Computed values

| Crystal | Symmetry | Method | Calculated max. energy gap near E$_F$ [eV] | Calculated HOMO-LUMO gap [eV] |
|---|---|---|---|---|
| Bi2Si3O9 | P63/m | HSE06 | 5.041 | 5.041 |